Computed values

r2SCAN gives Mg2GeS4 (space group I-4) a formation energy per atom of -1.08 eV atom⁻¹. r2SCAN gives YAl2Ge2 (space group P-3m1) a formation energy per atom of -0.49 eV atom⁻¹. r2SCAN gives BaAs2O6 (space group P-31m) a formation energy per atom of -1.91 eV atom⁻¹. r2SCAN predicts that Ba(N3)Cl (space group P2_1/m) has a formation energy per atom of -1.08 eV atom⁻¹. rev-vdW-DF2 gives In3Te2Se2 (space group R-3m) a formation energy per atom of -0.36 eV atom⁻¹. r²SCAN+rVV10 gives ordered Ta2Se0.5S0.5 (space group P4mm) a formation energy per atom of -0.61 eV atom⁻¹. r²SCAN+rVV10 gives GaSiO3 (space group C2/c) a formation energy per atom of -2.37 eV atom⁻¹. r2SCAN predicts that MnFe2Co3 (space group P-3m1) has a formation energy per atom of -0.23 eV atom⁻¹. r2SCAN gives Sc3GeSe2 (space group Immm) a formation energy per atom of -1.60 eV atom⁻¹. r2SCAN predicts that HfZrC (space group Imma) has a formation energy per atom of -0.76 eV atom⁻¹. r²SCAN+rVV10 gives PbIn2S4 (space group Pnma) a formation energy per atom of -0.77 eV atom⁻¹. r2SCAN gives ReOs3Si4 (space group R3) a formation energy per atom of -0.34 eV atom⁻¹.